Calculated properties

HSE06 gives C on Si's site near the interface of nitrided SiO2 on the polar faces of 4H-SiC (in amorphous SiO2, 5.6 Å from interface 2 (nitrided SiO2 on C-face 4H-SiC(000-1)), site bonded to 4 O) (remark: one site in one model) a M_tot (spin) for charge state 0 of 0.00 Bohr magnetons, a nearest-neighbor distance of the C atom, to O, charge state 0 of 1.384 Å and an IAO-based partial atomic charge on C at total charge 0 of 0.81 e. HSE06 gives a V_O–H complex near the o-HfO2(100)/a-SiO2 interface (0.7 Å from interface 1, on the orthorhombic HfO2 side) (remark: one site in one model; the passivant doesn't stay bonded at the defect; its depth differs with its charge) a M_tot (spin) for charge state +2 of 1 Bohr magnetons, a nearest-neighbor distance of the H atom, to O, charge state +2 of 0.968 Å, an IAO-based partial atomic charge on H at total charge +2 of 0.42 e and a largest Hirshfeld-projected spin on any one atom, an Hf atom, charge state +2 of 0.34 Bohr magnetons.